quaternary Heusler MnFeCoGa [F-43m], +0.75% biaxial strain in the (001) plane by PBEsol+DMFT -> maximum long-time d-shell magnetic moment in the paramagnetic phase 3.028 Bohr magnetons, max. d-shell μ$_{inst}$ 3.308 Bohr magnetons
ordered Cd$_{0.5}$Hg$_{0.5}$S$_{0.75}$Se$_{0.25}$ [Pm] by HSE -> theoretical direct gap E$_{g}$,dir 0.917 eV